sapphire (aluminium oxide), nearest-neighbor Cl$_\text{O}$–Vac$_\text{O}$ pair, charge 0, spin 1/2, about C1 symmetry, nucleus: Cl with 4 Al at 2.17 to 2.33 Å, part of the defect, 2.27 Å from the atom with the most spin by DD-PBE0 on HSE06 geometries → ³⁵Cl quadrupole coupling constant 15.0 MHz, local spin population from Voronoi analysis 0.019 electrons
beta-carborundum, Cl$_\text{C}$, 3C polytype, charge +2, spin 1/2, about Td symmetry, nucleus: Cl with 4 Si at 2.30 to 2.31 Å, part of the defect, 2.3 Å from the atom with the most spin by DD-PBE0 on HSE06 geometries (remark: the cell is far too small for this state) → ³⁵Cl quadrupole coupling constant 0.00 MHz, local spin population from Voronoi analysis 0.011 electrons